lanthanum-doped ZrO2 in the polar Pca2_1 phase, La on 6.25% of cation sites with compensating V_O on 1.56% of O sites, (001) film at -3% biaxial strain, one quasi-random Zr30La2O63 cell, single domain, axis 1 the long one and 3 along the polarization as counted from fluorite / PBEsol (remark: not checked against measurements; functionals disagree widely) / effective thin-film piezoelectric coefficient d33,f (substrate-clamped, along the surface normal) -1.35 pm/V
polar orthorhombic Hf0.5Zr0.5O2 (space group Pca2_1) with 12.5% of the cations replaced by Al and 6.25% by W, stress-free, one quasi-random Hf13Zr13Al4W2O64 cell, single domain, axis 1 the long one and 3 along the polarization as counted from fluorite / LDA (remark: not checked against measurements) / d33,f of a substrate-clamped film along the c axis -6.20 pm/V
wurtzite-type GaN with boron substituted on 16.7% of the cation sites, (0001) film at 0% biaxial strain, one quasi-random Ga40B8N48 cell, single domain / PBEsol (remark: the same calculation in r2SCAN+rVV10 missed its lab check; functionals disagree widely) / effective thin-film piezoelectric coefficient d33,f (substrate-clamped, along the surface normal) -0.95 pm/V
wurtzite-type AlN with yttrium substituted on 33.3% of the cation sites, (0001) film at 0% biaxial strain, one quasi-random Al32Y16N48 cell, single domain / LDA (remark: the same calculation in r2SCAN+rVV10 missed its lab check) / effective thin-film piezoelectric coefficient d33,f (substrate-clamped, along the surface normal) 10.62 pm/V
Ti-doped polar orthorhombic ZrO2 (Pca2₁) with Ti on 6.25% of cation sites, (111) film at +1% biaxial strain, one quasi-random Zr30Ti2O64 cell, single domain, axis 1 the long one and 3 along the polarization as counted from fluorite / PBEsol (remark: not checked against measurements) / effective thin-film piezoelectric coefficient d33,f (substrate-clamped, along the surface normal) -1.59 pm/V
wurtzite GaN with In on 16.7% of the cation sites, (0001) film at -3% biaxial strain, one quasi-random Ga40In8N48 cell, single domain / PBEsol (remark: the same calculation in r2SCAN+rVV10 missed its lab check) / effective thin-film piezoelectric coefficient d33,f (substrate-clamped, along the surface normal) 1.26 pm/V
polar orthorhombic (Pca21) HfO2 with Y on 6.25% of the cation sites and compensating vacancies on 1.56% of the O sites, (001) film at +2% biaxial strain, one quasi-random Hf30Y2O63 cell, single domain, axis 1 the long one and 3 along the polarization as counted from fluorite / r2SCAN (remark: not checked against measurements) / effective thin-film piezoelectric coefficient d33,f (substrate-clamped, along the surface normal) -5.79 pm/V
polar orthorhombic (Pca21) HfO2, (011) film at +2% biaxial strain, single domain, axis 1 the long one and 3 along the polarization as counted from fluorite / r2SCAN (remark: not checked against measurements) / effective thin-film piezoelectric coefficient d33,f (substrate-clamped, along the surface normal) -2.67 pm/V
polar orthorhombic ZrO2 (space group Pca2_1) with 6.25% of the cations replaced by Y and 6.25% by Nb, (001) film at -2% biaxial strain, one quasi-random Zr28Y2Nb2O64 cell, single domain, axis 1 the long one and 3 along the polarization as counted from fluorite / r2SCAN+rVV10 (remark: not checked against measurements) / effective thin-film piezoelectric coefficient d33,f (substrate-clamped, along the surface normal) -2.63 pm/V
wurtzite-type AlN with lanthanum substituted on 33.3% of the cation sites, (0001) film at +3% biaxial strain, one quasi-random Al32La16N48 cell, single domain / r2SCAN (remark: the same calculation in r2SCAN+rVV10 missed its lab check) / effective thin-film piezoelectric coefficient d33,f (substrate-clamped, along the surface normal) 6.98 pm/V
Ce-doped polar orthorhombic HfO2 (Pca2₁) with Ce on 6.25% of cation sites, (001) film at +1% biaxial strain, one quasi-random Hf30Ce2O64 cell, single domain, axis 1 the long one and 3 along the polarization as counted from fluorite / r2SCAN+rVV10 (remark: not checked against measurements) / effective thin-film piezoelectric coefficient d33,f (substrate-clamped, along the surface normal) -4.75 pm/V
wurtzite AlN co-doped with Ca (16.7% of cation sites) and Ti (16.7% of cation sites), (0001) film at -1% biaxial strain, one quasi-random Al32Ca8Ti8N48 cell, single domain / PBEsol (remark: the same calculation in r2SCAN+rVV10 missed its lab check) / effective thin-film piezoelectric coefficient d33,f (substrate-clamped, along the surface normal) 5.83 pm/V
Al,Gd-codoped polar orthorhombic (Pca2_1) Hf0.5Zr0.5O2 with Al on 6.25% and Gd on 6.25% of the cation sites and compensating vacancies on 3.12% of the O sites, stress-free, one quasi-random Hf14Zr14Al2Gd2O62 cell, single domain, axis 1 the long one and 3 along the polarization as counted from fluorite / r2SCAN+rVV10 (remark: not checked against measurements; functionals disagree widely) / d33,f of a substrate-clamped film along the c axis -7.08 pm/V
aluminum-doped HfO2 in the polar Pca2_1 phase, Al on 6.25% of cation sites with compensating V_O on 1.56% of O sites, (001) film at -2% biaxial strain, one quasi-random Hf30Al2O63 cell, single domain, axis 1 the long one and 3 along the polarization as counted from fluorite / PBEsol (remark: not checked against measurements) / effective thin-film piezoelectric coefficient d33,f (substrate-clamped, along the surface normal) -0.95 pm/V
Ti-doped polar orthorhombic HfO2 (Pca2₁) with Ti on 6.25% of cation sites, (111) film at +2% biaxial strain, one quasi-random Hf30Ti2O64 cell, single domain, axis 1 the long one and 3 along the polarization as counted from fluorite / r2SCAN (remark: not checked against measurements) / effective thin-film piezoelectric coefficient d33,f (substrate-clamped, along the surface normal) -1.88 pm/V
calcium-doped ZrO2 in the polar Pca2_1 phase, Ca on 3.12% of cation sites with compensating V_O on 1.56% of O sites, (001) film at -2% biaxial strain, one quasi-random Zr31CaO63 cell, single domain, axis 1 the long one and 3 along the polarization as counted from fluorite / PBEsol (remark: not checked against measurements; functionals disagree widely) / effective thin-film piezoelectric coefficient d33,f (substrate-clamped, along the surface normal) -1.98 pm/V